r2SCAN meta-GGA predicts that rock salt CdO(001) surface (4.7 Å thick film) has a mean NN distance of 2.337 Å, a slab thickness between the outermost nuclei of 2.360 Å and a smallest interatomic separation of 2.337 Å.